Computed values

amorphous 1:1:2 indium-gallium-zinc oxide, O atom (bonded to 1 In, 1 Ga and 2 Zn; 3.30 Å from the defect) at an O vacancy (charge 0; the missing O was bonded to 1 Ga and 3 Zn; nearest metals Ga at 1.4 Å, Zn at 1.7 Å, Zn at 1.7 Å, Zn at 2.3 Å and Zn at 3.3 Å)
functional: DFT (r2SCAN)
remark: not checked against measurements; a learned potential made the glass; with the core hole its sign may differ
initial-state O 1s binding-energy shift (relative to its element's mean in the defect-free film): 0.56 eV
initial-state O 1s binding-energy shift (relative to the same atom without the defect): 0.08 eV

amorphous 3:1:1 indium-gallium-zinc oxide, O atom (bonded to 3 In and 1 Zn; 3.78 Å from the defect) at interstitial H (charge -1; as a hydroxyl; nearest metals In at 2.4 Å, In at 2.7 Å, In at 2.7 Å, In at 3.0 Å and Ga at 3.2 Å)
functional: DFT (r2SCAN)
remark: not checked against measurements; a learned potential made the glass; the structure isn't a minimum in HSE06; it may ionize in a larger cell; metals trap two of the electrons, and in HSE06 such forms are almost never as stable as charge +1; without the cell's charged background, about 0.2 eV higher per unit of positive charge; with the core hole its sign may differ
initial-state O 1s binding-energy shift (relative to its element's mean in the defect-free film): -0.11 eV
initial-state O 1s binding-energy shift (relative to the same atom without the defect): 0.00 eV

amorphous Ga2O3, O atom (bonded to 3 Ga; 2.33 Å from the defect) at an O vacancy (charge +2; the missing O was bonded to 3 Ga; nearest metals Ga at 1.9 Å, Ga at 2.4 Å, Ga at 2.7 Å, Ga at 3.0 Å and Ga at 3.2 Å)
functional: DFT (r2SCAN)
remark: not checked against measurements; a learned potential made the glass; without the cell's charged background, about 0.2 eV higher per unit of positive charge; with the core hole its sign may differ
initial-state O 1s binding-energy shift (relative to its element's mean in the defect-free film): 0.78 eV
initial-state O 1s binding-energy shift (relative to the same atom without the defect): 0.52 eV

amorphous In-Ga-Zn oxide (In:Ga:Zn = 3:2:1), O atom (bonded to 3 In and 1 Zn; 3.46 Å from the defect) at an O vacancy with one H 2.8 Å away (charge -1; as H on metal; the missing O was bonded to 4 In; the metals nearest to the vacant site are In at 1.7 Å, In at 2.0 Å, In at 2.2 Å, In at 2.4 Å and Ga at 3.4 Å)
functional: DFT (r2SCAN)
remark: not checked against measurements; a learned potential made the glass; it may ionize in a larger cell; metals trap two of the electrons, and in HSE06 such forms are almost never as stable as charge +1; without the cell's charged background, about 0.2 eV higher per unit of positive charge; with the core hole its sign may differ
initial-state O 1s binding-energy shift (relative to its element's mean in the defect-free film): 0.10 eV
initial-state O 1s binding-energy shift (relative to the same atom without the defect): -0.16 eV

amorphous GaZnO_x (Ga/Zn = 1/5), O atom (bonded to 4 Zn; 3.09 Å from the defect) at an O vacancy holding one H (charge +1; as H on metal; the missing O was bonded to 1 Ga and 3 Zn; nearest metals Ga at 1.7 Å, Zn at 2.0 Å, Zn at 2.3 Å, Zn at 2.4 Å and Zn at 3.4 Å)
functional: DFT (r2SCAN)
remark: not checked against measurements; a learned potential made the glass; without the cell's charged background, about 0.2 eV higher per unit of positive charge; with the core hole its sign may differ
initial-state O 1s binding-energy shift (relative to its element's mean in the defect-free film): 0.50 eV
initial-state O 1s binding-energy shift (relative to the same atom without the defect): 0.14 eV

amorphous Ga-Zn oxide (Ga:Zn = 2:1), O atom (neighbours Ga at 1.85 Å (which has 4 O), Ga at 1.87 Å (5 O), Zn at 1.98 Å (4 O); 3.85 Å from the defect) at interstitial H (charge -1; as H on metal; nearest metals Ga at 1.6 Å, Ga at 2.0 Å, Ga at 2.5 Å, Ga at 3.1 Å and Zn at 3.4 Å)
functional: DFT (r2SCAN)
remark: not checked against measurements; a learned potential made the glass; usually not the lowest form at this charge; without the cell's charged background, about 0.2 eV higher per unit of positive charge; with the core hole its sign may differ
initial-state O 1s binding-energy shift (relative to its element's mean in the defect-free film): -0.33 eV
initial-state O 1s binding-energy shift (relative to the same atom without the defect): -0.54 eV

amorphous 1:2:1 indium-gallium-zinc oxide, O atom (bonded to 1 Ga and 2 Zn; 3.99 Å from the defect) at an O vacancy (charge 0; the missing O was bonded to 1 In, 1 Ga and 1 Zn; nearest metals Ga at 1.6 Å, Zn at 1.8 Å, In at 2.5 Å, Zn at 3.2 Å and Ga at 3.3 Å)
functional: DFT (r2SCAN)
remark: not checked against measurements; a learned potential made the glass; with the core hole its sign may differ
initial-state O 1s binding-energy shift (relative to its element's mean in the defect-free film): -0.57 eV
initial-state O 1s binding-energy shift (relative to the same atom without the defect): 0.00 eV

amorphous GaZnO_x (Ga/Zn = 1/1), O atom (bonded to 2 Ga and 1 Zn; 2.94 Å from the defect) at an O vacancy (charge 0; the missing O was bonded to 1 Ga and 3 Zn; nearest metals Zn at 1.6 Å, Ga at 1.6 Å, Zn at 1.8 Å, Ga at 3.0 Å and Zn at 3.0 Å)
functional: DFT (r2SCAN)
remark: not checked against measurements; a learned potential made the glass; with the core hole its sign may differ
initial-state O 1s binding-energy shift (relative to its element's mean in the defect-free film): -0.14 eV
initial-state O 1s binding-energy shift (relative to the same atom without the defect): -0.13 eV

amorphous 10:1:1 indium-gallium-zinc oxide, O atom (bonded to 3 In and 1 Ga; 3.60 Å from the defect) at an O vacancy holding one H (charge +1; as H on metal; the missing O was bonded to 2 Ga and 1 Zn; nearest metals Ga at 1.8 Å, Zn at 1.9 Å, Ga at 2.8 Å, Ga at 3.2 Å and In at 3.5 Å)
functional: DFT (r2SCAN)
remark: not checked against measurements; a learned potential made the glass; without the cell's charged background, about 0.2 eV higher per unit of positive charge; with the core hole its sign may differ
initial-state O 1s binding-energy shift (relative to its element's mean in the defect-free film): 0.13 eV
initial-state O 1s binding-energy shift (relative to the same atom without the defect): 0.00 eV

amorphous GaZnO_x (Ga/Zn = 5/1), O atom (bonded to 1 Ga and 2 Zn; 3.17 Å from the defect) at an O vacancy with one H 2.1 Å away (charge -1; as H on metal; the missing O was bonded to 3 Ga; the metals nearest to the vacant site are Ga at 1.5 Å, Ga at 1.6 Å, Ga at 2.1 Å, Ga at 3.2 Å and Zn at 3.3 Å)
functional: DFT (r2SCAN)
remark: not checked against measurements; a learned potential made the glass; metals trap two of the electrons; without the cell's charged background, about 0.2 eV higher per unit of positive charge; with the core hole its sign may differ
initial-state O 1s binding-energy shift (relative to its element's mean in the defect-free film): -0.47 eV
initial-state O 1s binding-energy shift (relative to the same atom without the defect): -0.05 eV

amorphous In-Ga-Zn oxide (In:Ga:Zn = 1:1:4), O atom (bonded to 1 In, 1 Ga and 2 Zn; 3.64 Å from the defect) at an O vacancy (charge +2; the missing O was bonded to 1 In, 1 Ga and 2 Zn; nearest metals Zn at 2.1 Å, Zn at 2.3 Å, Ga at 2.3 Å, In at 2.6 Å and Ga at 2.9 Å)
functional: DFT (r2SCAN)
remark: not checked against measurements; a learned potential made the glass; without the cell's charged background, about 0.2 eV higher per unit of positive charge; with the core hole its sign may differ
initial-state O 1s binding-energy shift (relative to its element's mean in the defect-free film): 0.60 eV
initial-state O 1s binding-energy shift (relative to the same atom without the defect): 0.10 eV

a-InGaZnO₄ at a low density of 5.24 g/cm³, O atom (bonded to 2 In and 1 Zn; 3.50 Å from the defect) at interstitial H (charge +1; as a hydroxyl; nearest metals Zn at 2.4 Å, Zn at 2.4 Å, Zn at 2.7 Å, In at 2.8 Å and Ga at 2.9 Å)
functional: DFT (r2SCAN)
remark: not checked against measurements; a learned potential made the glass; includes a lasting rearrangement of the glass; without the cell's charged background, about 0.2 eV higher per unit of positive charge; with the core hole its sign may differ
initial-state O 1s binding-energy shift (relative to its element's mean in the defect-free film): -0.17 eV
initial-state O 1s binding-energy shift (relative to the same atom without the defect): 0.30 eV